First-principles data

r2SCAN+rVV10 predicts that Pca2₁ ZrO₂ with 6.25% Al on cation sites and 3.12% F on anion sites (no applied stress, Zr₃₀Al₂O₆₂F₂ quasirandom supercell (one configuration), homogeneous reversal via polar-spacer layer interchange) has an average anion displacement relative to the cations of 0.477 Å and a path-averaged Z* per anion of -1.92 e.

r2SCAN+rVV10 predicts that polar orthorhombic (Pca21) HfO2 with Sc on 3.12% of the cation sites and F on 1.56% of the anion sites (stress-free, one quasi-random Hf31ScO63F cell, uniform polarization reversal through the tetragonal structure) has an average anion displacement relative to the cations of 0.568 Å and a path-averaged Z* per anion of -1.91 e.

r2SCAN+rVV10 gives polar orthorhombic (Pca21) Hf0.5Zr0.5O2 with Al on 6.25% of the cation sites, Ge on 3.12% of the cation sites and compensating vacancies on 1.56% of the O sites (stress-free, one quasi-random Zr15Hf14Al2GeO63 cell, uniform polarization reversal with the polar and spacer layers swapping roles) an average anion displacement relative to the cations of 0.387 Å and a path-averaged Z* per anion of -1.96 e.

r2SCAN+rVV10 predicts that Mg-doped polar orthorhombic Hf₀.₅Zr₀.₅O₂ (Pca2₁) with Mg on 3.12% of cation sites and charge-compensating vacancies on 1.56% of O sites ((001)-oriented film at 0% epitaxial strain, biaxial, one Zr₁₆Hf₁₅MgO₆₃ special quasirandom structure, uniform switching through the t-phase) has an average anion displacement relative to the cations of 0.538 Å and a path-averaged Z* per anion of -1.96 e.

r2SCAN+rVV10 gives polar orthorhombic (Pca21) HfO2 ((111) film at 0% biaxial strain, uniform polarization reversal through the tetragonal structure) an average anion displacement relative to the cations of 0.572 Å and a path-averaged Z* per anion of -1.95 e.

r2SCAN+rVV10 predicts that polar orthorhombic (Pca21) ZrO₂ with Lu on 3.12% of the cation sites and Ta on 3.12% of the cation sites (zero external stress, single Zr₃₀LuTaO₆₄ SQS cell, concerted ferroelectric switching by O migration across the cation layers via Pbcm) has an average anion displacement relative to the cations of 0.696 Å and a path-averaged Z* per anion of -2.02 e.

r2SCAN+rVV10 predicts that wurtzite-type AlN with dysprosium substituted on 4.17% of the cation sites (σ = 0, Al₄₆Dy₂N₄₈ SQS (one configuration), homogeneous P reversal, wurtzite → h-BN-like → inverted wurtzite) has an average anion displacement relative to the cations of 1.178 Å and a path-averaged Z* per anion of -2.97 e.

r2SCAN+rVV10 gives wurtzite Al0.67Sc0.33N with La on 8.33% of the cation sites ((0001) film at +3% biaxial strain, one quasi-random Al28Sc16La4N48 cell, uniform polarization reversal through the layered hexagonal structure) an average anion displacement relative to the cations of 0.852 Å and a path-averaged Z* per anion of -3.10 e.